- a-InGaZnO$_{4}$ (cooling rate 270 K/ps), O atom (neighbours Ga at 1.82 Å (which has 4 O), Zn at 1.88 Å (4 O), Zn at 2.14 Å (4 O), In at 2.26 Å (5 O); 2.81 Å from the defect) at an O vacancy holding two H (charge 0; as two H on metals; the missing O was bonded to 2 In and 1 Ga; nearest metals Ga at 1.8 Å, In at 2.3 Å, Zn at 2.8 Å, In at 2.9 Å and Zn at 3.5 Å): DFT-r2SCAN (remark: such values missed their lab check; a learned potential made the glass; includes a lasting rearrangement of the glass; the sign means little, as η is near 1) ¹⁷O quadrupolar coupling constant C_Q 2.87 MHz, asymmetry parameter of the nuclear quadrupole interaction 0.97
- beta-gallia in C2/m, monoclinic, substitutional nitrogen impurity at the oxygen site (N$_\text{O}$), threefold-coordinated O site with two tetrahedral Ga neighbors, +1 charge state, N displaced off-site, free-carrier scattering neglected, defect concentration 1×10²⁰ cm⁻³: HSE06 (partly with r2SCAN force constants) + T-matrix and Boltzmann transport (remark: the same calculation in r2SCAN missed its lab check on dopants that give free carriers; the longest shear waves are probably too slow) avg. phonon-defect scattering rate (ΔM only, f = 1 THz) 5.9e-05 ns⁻¹
- OSG (SiCOH) with two methyl groups per three Si atoms (modeled as Si$_{27}$C$_{18}$O$_{45}$H$_{54}$), reaction Si-CH3 + H2 → Si-H + CH4 of one molecule with one Si-CH3 bond, one representative site, d(Si–C) = 1.83 Å, attacked Si bound to 3 O + 1 C, leaving C to 3 H + 1 Si, ∠Si–C–X = 109°, 110°, 113°: transition-state theory on r2SCAN+rVV10 (remark: not checked against measurements; the glass is a bond-switching model; other bonds change too; may be several orders of magnitude too high; no tunnelling or back reaction) log10 of the rate constant in s⁻¹ from the pre-reaction complex at 25 °C -43.8, base-10 logarithm of the per-bond reaction rate in s⁻¹ under equilibrium with the gas phase (p = 1 bar, T = 25 °C) -45.7
- zinc-blende GaAs in F-43m, C on Ga's site: r2SCAN with HSE06 band edges (remark: spin-orbit coupling matters here, and is left out; this method missed its lab check) (+/0) charge transition level above the VBM 0.91 eV, (+/0) charge transition level below the CBM 0.45 eV, (0/−) charge transition level above the VBM 1.24 eV, (0/−) charge transition level below the CBM 0.12 eV [experiment: GaAs (F-43m): defect level below the conduction band 5.91 meV (for C, donor), defect level below the conduction band 0.0059 eV (for C, donor), defect level above the valence band 25 meV (for C, substitutional acceptor), defect level above the valence band 0.027 eV (for C, acceptor)]
- single Pd atom on freestanding pristine hexagonal bilayer SiO$_{2}$, landing site, 84 atoms in the sheet supercell: r2SCAN+rVV10 absolute HOMO level on the vacuum scale, atom side -5.33 eV, energy of the lowest unoccupied state referenced to the atom-side vacuum level -3.50 eV
- gas-phase reaction e + Mo(CO)3 → CO⁺ + Mo(CO)2 + 2e: CCSD(T)//ωB97X-D3(BJ) (remark: not checked against measurements; a ground state's spin is unsure) thermochemical reaction threshold ΔE(0 K) 16.56 eV
- Si–O bond scission in Si(OH)F$_{2}$-OSiH$_{3}$, a molecular model of SiO$_{2}$, via acidic hydrolysis with H$_{3}$O⁺ in water, associative attack at 1 molar etchant, with 3 more water molecules included explicitly: ωB97M-V/C-PCM//B3LYP-D4 (remark: this method missed its lab check; probably too high, as the hydronium must stay beside the bond) Gibbs free energy of association of the separated reactants into the reactant complex at 25 °C 41.7 kJ/mol, first transition-state free energy referenced to the reactants at infinite separation (silicon–oxygen bond formation, 25 °C) 66.4 kJ/mol, ΔG for forming the first intermediate, an adduct, from the separate reactants at 25 °C 60.6 kJ/mol, Gibbs free energy change from the isolated reactants to the second transition state (hydrogen transfer) at 25 °C 83.0 kJ/mol, Gibbs free energy of the second intermediate (adduct) relative to the separated reactants at 25 °C 76.5 kJ/mol, relative Gibbs energy of intermediate 3 (adduct, 25 °C, separated reactants = 0) 77.6 kJ/mol
- Hf$_{0.5}$Zr$_{0.5}$O$_{2}$ (orthorhombic, (100) orientation) on SiO$_{2}$ (amorphous), Hf atom (bonded to 7 O at 1.91 to 2.48 Å; 2.2 Å from the defect's centre; 1.1 Å into the orthorhombic Hf0.5Zr0.5O2 from the interface) at an O vacancy (charge +2; 1.8 Å into the orthorhombic Hf0.5Zr0.5O2 from the interface) in a stack: DFT-HSE06 (remark: one small model of the interface; the alloy is an ordered stand-in) hafnium partial atomic charge (IAO scheme, ground state) 1.58 e